Calculated properties

- Pt3Te2 (Cmcm, No. 63): r2SCAN+rVV10 ρ_calc 14.05 g/cm3, formation energy ΔEcp relative to the most competing phases 308 meV per atom, E_coh per atom 4.66 eV atom⁻¹, electronic DOS g(EF) 0.56 per eV per atom
- ZrNbSn (I4/mmm, No. 139): r2SCAN meta-GGA ρ_calc 7.89 g/cm3, formation energy ΔEcp relative to the most competing phases -10 meV per atom, E_coh per atom 5.59 eV atom⁻¹, electronic DOS g(EF) 0.50 per eV per atom
- Ga4SnSb2Te (I-4, No. 82): r2SCAN meta-GGA ρ_calc 5.43 g/cm3, formation energy ΔEcp relative to the most competing phases 23 meV per atom, E_coh per atom 2.95 eV atom⁻¹
- Sr-celsian (strontium aluminosilicate) (C2/c, No. 15): r2SCAN meta-GGA ρ_calc 3.07 g/cm3, formation energy ΔEcp relative to the most competing phases 9 meV per atom, E_coh per atom 6.42 eV atom⁻¹ [measured: density = 3.08 g/cm³ (monocelsian)]
- Th2Ru2Pb (Cmmm, No. 65): rev-vdW-DF2 ρ_calc 12.18 g/cm3, formation energy ΔEcp relative to the most competing phases -55 meV per atom, electronic DOS g(EF) 0.62 per eV per atom
- SrAuSi3 (I4mm, No. 107): r2SCAN meta-GGA ρ_calc 6.31 g/cm3, formation energy ΔEcp relative to the most competing phases 77 meV per atom, E_coh per atom 4.22 eV atom⁻¹, electronic DOS g(EF) 0.24 per eV per atom
- NaAg4Ga2 (P4_2/mnm, No. 136): r2SCAN meta-GGA ρ_calc 7.34 g/cm3, formation energy ΔEcp relative to the most competing phases 54 meV per atom, E_coh per atom 2.65 eV atom⁻¹, electronic DOS g(EF) 0.34 per eV per atom
- P2-NaCoO2 (P63/mmc): r2SCAN+U ρ_calc 5.06 g/cm3, formation energy ΔEcp relative to the most competing phases 13 meV per atom